DFT results

compound  space group  case  functional  average DOS within approximately ±0.4 eV of the Fermi level [states/eV per atom]
tetragonal InIr₂SiSr₂  P4mm  -  HSE  0.385
tetragonal SbScSr  I4/mmm  neutral antimony-on-scandium antisite defect, supercell size: 30 atoms  HSE  0.524
L1₂-ordered AgPt₃  -  arsenic replacing silver, 1 out of 8  SG4  0.833
orthorhombic Mg₁₄NiSn  Amm2  neutral vacant magnesium site (site 4 of 7), supercell size: 32 atoms  WC  0.404